Benchmark for Mg2Al4Si5O18 (Cccm)

Lattice thermal conductivity at 300 K
- calculated, DFT-r2SCAN: 6.9 W/(m K)
- expt.: 4 W/(m K) (thermal conductivity, cordierite, 298 to 573 K)

Shear modulus
- calculated, DFT-r2SCAN: 54 GPa
- expt.: 54 GPa (cordierite)
- expt.: 45 GPa (cordierite, ceramic)